1. the reaction CH3C(O)CHC(CH2)O* → CH2C(O)CHC(CH2)O* + H* on Ru(10-15): r²SCAN+rVV10//rev-vdW-DF2 (remark: not checked against measurements) reaction energy at infinite separation of the adsorbed species -0.79 eV